Simulation summary

Calculations on KCuPu2Te4 (No. 63) with r²SCAN+rVV10 yield an electron band mass of 14.00 m0. With r2SCAN meta-GGA, we obtain for Rb2BaMo2O8 (No. 166) an electron band mass of 3.60 m0. Calculations on Sr3As2O (Pbam) with r²SCAN+rVV10 yield an electron band mass of 0.65 m0. Calculations on BaAgPuSe3 (No. 63) with r²SCAN+rVV10 yield an electron band mass of 6.10 m0. With r2SCAN meta-GGA, we obtain for NbFeSb half-Heusler an electron band mass of 0.35 m0. With r2SCAN meta-GGA, we obtain for NaLiZnF4 (Cmcm) an electron band mass of 0.64 m0. With r2SCAN meta-GGA, we obtain for CsCrOsO6 (No. 149) an electron band mass of 23.00 m0. Calculations on LiAgIn2Se4 (No. 82) with r²SCAN+rVV10 yield an electron band mass of 0.17 m0. Calculations on FrY2F7 (Cmmm) with r2SCAN meta-GGA yield an electron band mass of 0.53 m0. Calculations on C18H22N2O4 (No. 2) with r²SCAN+rVV10 yield an electron band mass of 3.20 m0. With r2SCAN meta-GGA, we obtain for CsYBeF6 (No. 11) an electron band mass of 1.10 m0. With r²SCAN+U, we obtain for BaNiIrO6 (No. 149) an electron band mass of 14.00 m0.